Within HISS, Ge DB with Ge_2O backbonding near the Al₂O₃/Ge(001) interface (0.3 Å into the Ge from interface 2, the lower (001) face of Ge against Al2O3, total charge 0, reaction: Ge-H + H′2 → Ge-H′ + HH′) (remark: one path at one site in one model; more than one step, with one saddle converged; not checked against measurements) is found to have an energy of the transition state with respect to a lone neutral passivated site and a free H₂ molecule of 2.33 eV.